Simulation summary

| Compound | Space group | Theory | DOS near E_F (about ±0.2 eV) [states/eV per atom] |
|---|---|---|---|
| Au2GeSe3 | Imm2 | r2SCAN+SOC | 0.266 |